According to GAM, Ag2GeTe2S [No. 36] (P = 1 GPa) has a volume of 30 Å³ per atom.